Calculated properties

Formula & Space group & System & Functional & Result & lab value \\
\hline
Ca$_{2}$O$_{8}$V$_{3}$ & C2/m & -0.75% biaxial strain in the (001) plane & HISS & maximum local spin moment 0.852 μ_B & - \\
B$_{6}$NP$_{5}$ & Pmm2 & - & r²SCAN & onset of the high-absorption region (α ≥ 10/μm) 3.763 eV; reflectance at 589 nm 26.34 %; refractive index at a wavelength of 589 nm 3.108; k at 589 nm 0.028; refractive index at a wavelength of 193 nm 4.175; k at 193 nm 2.865 & - \\
CrFe5Al4 & P4/mmm & +1.5% uniaxial strain along [001] & GGA-PBEsol & cell length a 2.798 angstrom; unit-cell edge length c 14.47 angstrom; volumetric mass density 6.438 g/cm^3; mean nearest-neighbour distance 2.432 angstrom; shortest Al–neighbor distance in the first coordination shell 2.445 angstrom; maximum distance from Al to its first-shell neighbors 2.890 angstrom & - \\
Cu2PbGeS2Se2 & C2 & - & r²SCAN & m$_{e}$* 1.12 m_0 & - \\
AlMo$_{4}$Ti & C2/m & -0.75% uniaxial strain along [001] & PET-OMat-S (machine-learned potential) & atomic volume 16 Å^3/atom & - \\
C$_{4}$H$_{10}$Br$_{2}$CuN$_{10}$ & P$\bar{1}$ & at 8 GPa & r2SCAN+D3(BJ) & lowest zone-centre optic mode frequency (negative when imaginary) 78.15 cm^-1 & - \\
MnPd6In & Cmcm & - & EV93 & electronic DOS in a window of about ±0.4 eV centered on the Fermi energy 0.739 states/eV per atom; degree of spin polarisation around E$_{F}$ 2.80 %; maximum local spin moment 4.028 μ_B & - \\
Ba$_{3}$GeO$_{5}$ & P$\bar{4}$3m & - & HSE & cell length a 5.560 angstrom; volumetric mass density 5.456 g/cm^3; mean nearest-neighbour distance 2.184 angstrom & Ba3GeO5 (tetragonal): density 5.79 g/cm³ \\